First-principles data

scalar-relativistic PBE0 predicts that an isolated Ne⁰–Ba⁰ atom pair (lowest-lying state found, central collision (b = 0), energy in the centre-of-mass frame) (remark: not checked against measurements; the basis may hold a barely bound electron too tightly) has a minimum approach distance at an energy of 3000 eV of 0.3398 angstrom.
scalar-relativistic Hartree-Fock predicts that an isolated pair of neutral Co and Os atoms (lowest electronic state found, head-on collision, by centre-of-mass energy) (remark: not checked against measurements; lacks spin-orbit coupling, which matters here) has a minimum approach distance at an energy of 3 eV of 1.919 angstrom, a minimum approach distance at an energy of 10 eV of 1.651 angstrom, a minimum approach distance at an energy of 30 eV of 1.344 angstrom and a minimum approach distance at an energy of 100 eV of 1.070 angstrom.
scalar-relativistic PBE0 gives an isolated pair of neutral F and Si atoms (lowest electronic state found, head-on collision, by centre-of-mass energy) (remark: not checked against measurements) a minimum approach distance at an energy of 1000 eV of 0.3294 angstrom and a minimum approach distance at an energy of 3000 eV of 0.1987 angstrom.
scalar-relativistic PBE0 gives an isolated Cu⁰–Pb⁰ atom pair (lowest-lying state found, central collision (b = 0), energy in the centre-of-mass frame) (remark: not checked against measurements) a minimum approach distance at an energy of 1000 eV of 0.672 angstrom and a minimum approach distance at an energy of 3000 eV of 0.4951 angstrom.
scalar-relativistic ωB97M-V gives an isolated C⁰–Xe⁰ atom pair (lowest-lying state found, central collision (b = 0), energy in the centre-of-mass frame) (remark: not checked against measurements) a minimum approach distance at an energy of 1 eV of 1.935 angstrom, a minimum approach distance at an energy of 3 eV of 1.710 angstrom, a minimum approach distance at an energy of 10 eV of 1.447 angstrom, a minimum approach distance at an energy of 30 eV of 1.202 angstrom, a minimum approach distance at an energy of 100 eV of 0.920 angstrom and a minimum approach distance at an energy of 300 eV of 0.662 angstrom.
scalar-relativistic PBE0 gives an isolated Mg⁰–Si⁰ atom pair (lowest-lying state found, central collision (b = 0), energy in the centre-of-mass frame) (remark: not checked against measurements) a minimum approach distance at an energy of 1000 eV of 0.3658 angstrom and a minimum approach distance at an energy of 3000 eV of 0.225 angstrom.
scalar-relativistic LDA predicts that an isolated F⁰–Sn⁰ atom pair (lowest-lying state found, central collision (b = 0), energy in the centre-of-mass frame) (remark: not checked against measurements) has a minimum approach distance at an energy of 1000 eV of 0.4819 angstrom and a minimum approach distance at an energy of 3000 eV of 0.3144 angstrom.
scalar-relativistic r2SCAN gives an isolated Ba⁰–Hg⁰ atom pair (lowest-lying state found, central collision (b = 0), energy in the centre-of-mass frame) (remark: not checked against measurements) a minimum approach distance at an energy of 1 eV of 2.594 angstrom, a minimum approach distance at an energy of 3 eV of 2.294 angstrom, a minimum approach distance at an energy of 10 eV of 1.930 angstrom, a minimum approach distance at an energy of 30 eV of 1.619 angstrom, a minimum approach distance at an energy of 100 eV of 1.303 angstrom and a minimum approach distance at an energy of 300 eV of 1.045 angstrom.